First-principles data

Calculations on an O atom (bonded to 1 Ga and 2 Zn; 3.07 Å from the defect) at an O vacancy (charge 0; the missing O was bonded to 3 In and 1 Zn; nearest metals In at 1.7 Å, Zn at 1.7 Å, In at 2.3 Å, In at 2.6 Å and Ga at 3.6 Å) in amorphous form of InGaZnO<sub>4</sub> with HSE06 on r2SCAN geometries (remark: such values missed their lab check; a learned potential made the glass) yield a ¹⁷O C_Q of 5.50 MHz.